Calculated properties

r2SCAN meta-GGA predicts that the (11-20) surface of Si2CGe [R3m] (8.4 Å film) has a work function of 4.50 eV.
Experiment gives B (phase not stated) a work function of 4.5 eV (photoelectric). DFT-LDA predicts that an α-rhombohedral B(0001) slab (12.5 Å thick layer) has a work function of 4.94 eV.
r2SCAN meta-GGA gives an OsSb$_{2}$(100) slab [Pnnm] (11.9 Å thick layer) a work function of 4.64 eV.
r2SCAN+rVV10 predicts that a Ni$_{2}$TlS$_{2}$(101) slab [I4/mmm] (10.7 Å thick layer) has a work function of 4.87 eV.
DFT (PBE) predicts that a Heusler Co$_{2}$MnSi(110) slab [Fm$\bar{3}$m] (3.9 Å thick layer) has a work function of 4.49 eV.
DFT (PBEsol) predicts that a NiCuAl$_{2}$(110) slab [P4/mmm] (6.1 Å thick layer) has a work function of 4.71 eV.
HSE06 hybrid DFT gives a NiAs-type CrTe(11$\bar{2}$0) slab (4.0 Å thick layer) (remark: doubtful: this k-mesh is coarse for a metal) a work function of 4.50 eV.
r2SCAN meta-GGA gives a thin (001)-oriented layer of Sr$_{2}$VO$_{4}$ (slab thickness of about 13 Å) a work function of 2.02 eV.
DFT (PBEsol) predicts that a ZrTaN$_{2}$(010) slab [C2/m] (7.6 Å thick layer) has a work function of 3.89 eV.
DFT (PBEsol) gives the (101) surface of BaIr2P2 [I4/mmm] (7.5 Å film) a work function of 3.95 eV.
PBE+rVV10L predicts that an AlCu(10$\bar{1}$0) slab [R$\bar{3}$m] (4.8 Å thick layer) has a work function of 4.47 eV.
PBE+D3(BJ) gives an atomically thin sheet of HfZrSe$_{2}$Te$_{2}$ [P2/m] (2-layer) a work function of 4.94 eV.
r2SCAN meta-GGA gives a TiNbAlC(11$\bar{2}$0) slab [P$\bar{6}$m2] (7.6 Å thick layer) a work function of 3.38 eV.
r2SCAN meta-GGA predicts that the (10-10) surface of HfNbAlC [P-3m1] (13.9 Å film) has a work function of 3.92 eV.
DFT (PBE) gives lead on the indium site ($\mathrm{Pb_{In}}$) (next to 1 In and 3 Se) in a sheet of In$_{3}$GaSe$_{3}$S (x_Pb = 8.33%) (remark: doubtful) a work function of 4.76 eV.
DFT (PBE) gives an Ir$_{3}$CuCo$_{2}$Al$_{6}$(10$\bar{1}$0) slab [P$\bar{3}$m1] (10.9 Å thick layer) a work function of 4.54 eV.